{"compound": "alpha-WNbLiO6", "system": "(110) surface, O-terminated, with 2 O beneath", "method": "DFT (r2SCAN)", "change in distance of the outermost O atoms from the slab midplane on relaxation [Å]": 0.11}
{"compound": "Sb8S9", "space_group": "No. 166", "system": "(0001) surface, S-terminated, with Sb, S, Sb, S and Sb beneath and, on the other side, S-terminated, with Sb, S, Sb, S, S, Sb, S, Sb, S and Sb beneath", "method": "r2SCAN+rVV10", "average surface energy of the two slab faces [J/m2]": 0.15, "work of cleavage [meV/Å²]": 18.6, "mean direction-averaged surface stress (tensile positive) [N/m]": 0.1}
{"compound": "InIrTb", "space_group": "No. 189", "system": "(11-21) surface, IrIn-terminated, with Tb beneath", "method": "DFT (r2SCAN)", "electron work function [eV]": 4.0}
{"compound": "SbAs2", "space_group": "No. 12", "method": "r2SCAN+rVV10", "electron affinity of the monolayer [eV]": 3.94, "monolayer thickness between outermost atomic centers [Å]": 1.76, "center-to-center distance between adjacent layers in the bulk [Å]": 3.72, "minimum interlayer atom–atom distance [Å]": 3.20}
{"compound": "ZnBeSi2P4", "space_group": "No. 82", "system": "hydrogen at an interstitial site, in the growth that favours it most", "method": "r2SCAN with HSE06 band edges", "energy of defect formation with the Fermi level at the gap centre [eV]": 1.77}
{"compound": "Cu2BaTe2", "space_group": "No. 62", "system": "(001) surface, Ba-terminated, with Te beneath, from the bulk band edges", "method": "r2SCAN+rVV10", "VBM depth below vacuum [eV]": 3.0}
{"compound": "BiYCaSrO6", "space_group": "No. 2", "system": "(001) surface, terminated by 2 O, with YBi beneath, from the bulk band edges", "method": "DFT (r2SCAN)", "electron affinity [eV]": 3.2}
{"compound": "Pr6N3S4Br", "space_group": "No. 62", "system": "(103) surface, terminated by Br (out of SBr), with PrS, PrBr, S, S (out of SBr) and S beneath", "method": "DFT (r2SCAN)", "electron work function [eV]": 4.1}
{"compound": "Eu2Br5", "space_group": "P21/m", "method": "r2SCAN+rVV10", "ΔEf [eV/atom]": -2.1}
{"compound": "La3ZnGaSe7", "space_group": "P63", "system": "Zr on La's site", "method": "r2SCAN+rVV10 with HSE06 band edges", "remark": "further charges may be stable", "(+1/0) charge transition level above the VBM [eV]": 1.50, "(+1/0) charge transition level below the CBM [eV]": 0.96, "(0/-2) charge transition level above the VBM [eV]": 1.95, "(0/-2) charge transition level below the CBM [eV]": 0.50}
{"compound": "GeIrS3", "space_group": "No. 11", "system": "(001) surface, S-terminated, with S and Ge beneath", "method": "r2SCAN+rVV10", "specific surface energy [J/m2]": 0.2}
{"compound": "MnCo3O8", "space_group": "No. 166", "method": "r2SCAN+U+rVV10", "net magnetization [μB per atom]": 0.0}
{"compound": "cubic Y2O3", "space_group": "No. 206", "system": "complex of fluorine incorporated on the oxygen sublattice and silicon incorporated on the yttrium sublattice", "method": "hybrid DFT (HSE06)", "(-1/-2) charge transition level above the VBM [eV]": 5.32, "(-1/-2) charge transition level below the CBM [eV]": 0.34}
{"compound": "Pt5Co3", "space_group": "No. 65", "system": "(221) surface, Pt5Co3-terminated, with Pt5Co3 beneath", "method": "DFT (r2SCAN)", "specific surface energy [J/m2]": 1.7}
{"compound": "paracelsian-type Ga2SrSi2O8", "system": "erbium incorporated on the strontium sublattice", "method": "r2SCAN with HSE06 band edges", "free-to-bound emission linewidth at room temperature (hole capture in charge state 0) [eV]": 0.91}
{"compound": "inverse spinel SnMg2O4", "space_group": "No. 74", "system": "magnesium antisite on the tin site, in the growth that favours it most", "method": "r2SCAN with HSE06 band edges", "remark": "further charges may be stable", "charge-state 0 formation energy (EF at the VB maximum) [eV]": 3.64, "charge-state -1 formation energy (EF at the VB maximum) [eV]": 5.22, "charge-state -2 formation energy (EF at the VB maximum) [eV]": 7.29}
{"compound": "SrBi2O6", "space_group": "P-31m", "system": "(0001) surface, ending in half a plane of Sr over 3 O", "method": "DFT (r2SCAN)", "change in distance of the outermost Sr atoms from the slab midplane on relaxation [Å]": -0.52}
{"compound": "MgB", "space_group": "No. 166", "system": "(01-12) surface, Mg-terminated, with B beneath", "method": "DFT (r2SCAN)", "isotropic surface stress f (tensile positive) [N/m]": 1.2}
{"compound": "C4H8K2N4NiO10", "space_group": "No. 14", "system": "(11-1) surface, terminated by K (out of KHO), with O (out of CHON), a half-occupied layer of C2O2, H2O2, ON, KHO, C, CHN (out of CHON), HO (out of KHO) and HO beneath", "method": "r2SCAN+U+rVV10", "isotropic surface stress f (tensile positive) [N/m]": 0.1}
{"compound": "Sc4CSb2", "space_group": "No. 139", "system": "(001) surface, Sc-terminated, with Sb beneath", "method": "DFT (r2SCAN)", "change in distance of the outermost Sc atoms from the slab midplane on relaxation [Å]": -0.11}
{"compound": "BeCu2SiS4", "space_group": "No. 121", "system": "silicon antisite on the beryllium site, in the growth that favours it most", "method": "r2SCAN with HSE06 band edges", "remark": "further charges may be stable", "energy of defect formation with the Fermi level at the gap centre [eV]": 2.52}
{"compound": "NbHfC2", "space_group": "No. 166", "system": "(10-11) surface, terminated by a half-occupied layer of Nb, with C beneath", "method": "DFT (r2SCAN)", "change in distance of the outermost Nb atoms from the slab midplane on relaxation [Å]": -0.24}
{"compound": "Ni4Ti3", "space_group": "No. 148", "system": "(14-50) surface, TiNi-terminated, with TiNi2 beneath", "method": "DFT (r2SCAN)", "change in distance of the outermost Ti atoms from the slab midplane on relaxation [Å]": -0.02, "change in distance of the outermost Ni atoms from the slab midplane on relaxation [Å]": -0.33}
{"compound": "L12 Al3Ti", "system": "Mn as a dilute alloying solute", "method": "DFT (r2SCAN)", "remark": "it replaces Al; with a chemical potential of -0.22 eV for the replaced atom", "solution energy E_sol (elemental solute reference) [eV]": -0.79}